Simulation summary

N at an interstitial site in Ni$_3$Sc$_3$Pr$_4$ (P6$_3$mc, hexagonal) was studied in DFT-r2SCAN (remark: in a cell of 20 atoms), where its E$_b$ of one added N atom equals 3.50 eV and its ΔV on adding one N atom equals -3.1 Å3.

Within DFT-r2SCAN, N at an interstitial site in Sn$_3$Ga$_4$Zr$_{10}$ (P31m, trigonal) is found to have an E$_b$ of one added N atom of 3.43 eV, a ΔV on adding one N atom of -0.8 Å3 and a M$_{tot}$(host cell + one N atom) − M$_{tot}$(host cell) of 0.00 Bohr magnetons.